Computed values

[r2SCAN with spin–orbit coupling] monoclinic GeIn₂Li₂S₆ (Cc): VB spin splitting = 0.00 meV, conduction band spin-splitting energy = 0.00 meV